Calculated properties

## Zr$_{2}$Hf$_{2}$C$_{3}$ (space group C2/m, #12), (100) facet, terminated by a half-occupied layer of C, with HfZr beneath
r2SCAN results
change in distance of the outermost C atoms from the slab midplane on relaxation: -0.30 Å